Simulation summary

Within LAK on r²SCAN geometries, an O atom (bonded to 3 In and 1 Zn; 2.80 Å from the defect) at interstitial H (charge -1; as a hydroxyl; nearest metals Zn at 2.5 Å, Zn at 2.6 Å, Zn at 2.7 Å, In at 2.9 Å and Zn at 3.2 Å) in amorphous In-Zn-O with In:Zn = 1:1 (remark: such values missed their lab check; a learned potential made the glass; it may ionize in a larger cell; metals trap two of the electrons, and in HSE06 such forms are almost never as stable as charge +1) is found to have a C_Q (e²qQ/h) of ¹⁷O of 2.60 MHz.

Ge on Si's site near the interface of HfO2/SiO2 on Si(001) (0.7 Å into the amorphous SiO2 from interface 2, the first interface of SiO2 with HfO2, at a site bonded to 4 O) was studied in HISS (remark: one site in one model; one charge is only metastable; includes a wider rearrangement of the stack; not converged with the cell's size; the same calculation in HSE06 missed its lab check), where its E_t − E_v (-1/-2), Si equals -0.23 eV.

NH2 adsorbed on chlorinated α-Al2O3(0001), with 5.1 terminal Cl and 5.1 bridging OH per nm² (coverage 0.73 per nm², intact) was studied in r²SCAN+rVV10 (remark: not checked against measurements; at best metastable, as a reacted form is lower in r2SCAN+rVV10), where its ΔE_ads (negative means binding) equals -1.30 eV.

Within DFT-r2SCAN, an In atom (bonded to 5 O at 2.10 to 2.18 Å) in amorphous In-Ga-O with In:Ga = 1:2 (quenched structure 4, no defects) (remark: such values missed their lab check, which had only other elements; a learned potential made the glass) is found to have a quadrupole coupling constant C_Q of ¹¹⁵In of 242 MHz and a quadrupolar asymmetry of 0.78.

AlClI2 on the Al/Cu-terminated (101) facet of the θ phase of CuAl2 was studied in RPBE//rev-vdW-DF2 (remark: the same calculation in rev-vdW-DF2 missed its lab check on binding energies; some starts fell apart, so it may be short-lived), where its free energy of adsorption with harmonic vibrational contributions at 200 °C and 10 Pa equals 0.40 eV, its free energy of adsorption with harmonic vibrational contributions at 300 °C and 10 Pa equals 0.66 eV and its free energy of adsorption with harmonic vibrational contributions at 400 °C and 10 Pa equals 0.91 eV.

Ga on Si's site next to S on Si's site in diamond cubic Si (Fd-3m) (in its lowest form at each charge) was studied in DD-r²SCAN, where its minimum principal component of the elastic dipole tensor for q = 0 (positive = expansive) equals -1.3 eV, its P_2 (q = 0), elastic dipole tensor eigenvalue with P_1 ≤ P_2 ≤ P_3 (positive for expansion) equals 2.3 eV and its largest eigenvalue of the defect force-dipole tensor at charge 0 (positive when the defect expands the lattice) equals 2.3 eV.

Within r²SCAN ΔSCF on HSE06 geometries, an O atom (bonded to 2 Si at 1.64 to 1.66 Å with an angle of 144°; 3.7 Å from the defect's centre; 0.4 Å into the Si from the interface) at a Si dangling bond (backed by three Si, a model of the Pb1 centre) with added S (charge +1; at the interface) in a stack of SiO2/Si(001) stack (remark: atoms' shifts narrowly missed their lab check; one small model of the interface) is found to have an O 1s CLS vs. the same atom with the defect absent of 0.33 eV.

The reaction ZrH* + 3 F* → Zr vacancy + ZrHF3(g) at a top Zr atom (originally bonded to 6 F; already out on the surface, 6.4 Å from its lattice site) on fluorinated m-ZrO2(-111) with 18.0 F/nm² (restructured surface, 1.33 nm² supercell) was studied in HSE06-D3(BJ)//r²SCAN+rVV10 (remark: not checked against measurements; includes a rearrangement of the surface; the surface has many rebuilt forms, and lower ones may exist; the surface is metastable, as it has a lower form), where its E_des(etch product) equals 2.47 eV.